PBE0-D3(BJ)//ωB97X-D3(BJ) predicts that gaseous VOF⁻ (quartet, anion of: fluorooxovanadium) (remark: the doublet is spin-contaminated, so the true gap may differ much) has an electronic spin-state splitting E_doublet − E_quartet of 0.52 eV.